{"compound": "monoclinic Mo4W5", "space_group": "C2/m, #12", "method": "EAM (force field)", "V/N [Å³ per atom]": 16}
{"compound": "Ti2SSe2Te", "space_group": "P3m1", "method": "rVV10", "bulk modulus [GPa]": 36}
{"compound": "orthorhombic WSi3C4", "space_group": "Amm2, #38", "method": "HSE12s", "remark": "without LO-TO splitting", "highest optical phonon frequency at Γ [cm⁻¹]": 881}
{"compound": "orthorhombic ordered BaTe0.2Se0.8", "space_group": "Immm, #71", "method": "GGA-PBEsol", "V/N [Å³ per atom]": 36}
{"compound": "NaAlS2", "space_group": "C2", "method": "PET-OMat-S (machine-learned potential)", "V/N [Å³ per atom]": 33}
{"compound": "Be2Zn3S4Se", "space_group": "I-4m2", "method": "r²SCAN", "ρ [g/cm3]": 3.885, "mean NN distance [angstrom]": 2.247, "lattice parameter a [angstrom]": 3.691, "length of lattice vector c [angstrom]": 26.44, "mean bond length between the Be site and its 4 nearest neighbours [angstrom]": 2.205}
{"compound": "orthorhombic MoSi2", "space_group": "Cmcm, #63", "method": "HSE", "average DOS within approximately ±0.2 eV of the Fermi level [states/eV per atom]": 0.276}
{"compound": "Ni3In2Te2", "space_group": "R-3m", "method": "r²SCAN", "lattice parameter a [angstrom]": 5.470, "length of lattice vector c [angstrom]": 15.56, "ρ [g/cm3]": 8.163, "mean NN distance [angstrom]": 2.567}
{"compound": "tetragonal BaCs2Cl4", "space_group": "I4/mmm, #139", "method": "PBEsol+D3", "remark": "without LO-TO splitting", "highest optical phonon frequency at Γ [cm⁻¹]": 258}
{"compound": "orthorhombic AlZn2Ag3", "space_group": "Cmmm, #65", "method": "r²SCAN", "remark": "doubtful: two programs disagree under PBEsol", "lattice parameter a [angstrom]": 4.481, "b [angstrom]": 13.44, "length of lattice vector c [angstrom]": 3.118}
{"compound": "rhombohedral LuNaTe2", "space_group": "R-3m, #166", "method": "r²SCAN", "V/N [Å³ per atom]": 31}
{"compound": "Nb8Cu3Ag", "space_group": "I4mm", "method": "r²SCAN", "theoretical electronic band gap [eV]": 0.0}